Formula; System; Functional; Remark; ΔBE(Ru 3d5/2) vs. the substrate peak [eV]; Initial-state part of BE(Ru 3d5/2) − BE(substrate Ru 3d5/2) [eV]; Final-state (screening) contribution to the Ru 3d5/2 binding energy shift from the substrate line [eV]
clean (110)-oriented RuAl surface; "surface Ru atom (bonded to 6 Al and 4 Ru, and to Si of the adsorbate; level with the adsorbate-free surface's top heavy atom) beside intact adsorbed Si(OEt)4, coverage = 1.00/nm2"; r2SCAN ΔSCF on r2SCAN+rVV10 geometries; "its lab check passed, but had no case like this; at best metastable, as a reacted form is lower"; 0.05; 0.07; -0.02